r²SCAN predicts that a Zn atom (bonded to 4 O and 1 H; to 4 O without the defect; 2.02 Å from the defect) at interstitial H (charge -1; as H on metal; nearest metals Zn at 1.6 Å, Zn at 2.0 Å, In at 2.7 Å, Ga at 2.8 Å and Zn at 3.1 Å) in a-InGaZnO4 model prepared by cooling at 270 K/ps (remark: such values missed their lab check; a learned potential made the glass; usually not the lowest form at this charge; includes a lasting rearrangement of the glass) has a quadrupole coupling C_Q of ⁶⁷Zn of -31.6 MHz and a field-gradient asymmetry η of 0.33.